r2SCAN+D3(BJ) run on In₃GaTe₂Se₂ in P3m1 finished: harmonic average of the effective mass of holes over crystal directions = 0.261 m₀
LAK run on CsBaBr₃ in Pnma, on the lattice of CsPbBr3 finished: harmonic average of the effective mass of holes over crystal directions = 2.796 m₀
DFT (LDA) run on Ge₃Se₂O₄ in C2 finished: harmonic average of the effective mass of holes over crystal directions = 1.518 m₀
DFT-r2SCAN run on LuScSi₂O₇ in C2, +3.6% biaxial strain in the (100) plane, other dimensions held finished: harmonic average of the effective mass of holes over crystal directions = 3.625 m₀, elastic strain energy = 31.77 meV atom⁻¹, avg. in-plane stress (+ = tension) = 11.14 GPa
PBE+D3(BJ) run on orthorhombic SiSe2 in Ibam finished: harmonic average of the effective mass of holes over crystal directions = 1.188 m₀
DFT-PBEsol run on chalcopyrite LiGaTe₂ finished: harmonic average of the effective mass of holes over crystal directions = 0.321 m₀
DFT (LDA) run on SnGe₂SiO₈ in Imm2, at 4 GPa finished: harmonic average of the effective mass of holes over crystal directions = 1.257 m₀
DFT-PBE run on MgZn₃O₄ in P3m1, +3% biaxial strain in the (0001) plane, other dimensions held finished: harmonic average of the effective mass of holes over crystal directions = 0.781 m₀, elastic strain energy = 18.56 meV atom⁻¹, avg. in-plane stress (+ = tension) = 7.743 GPa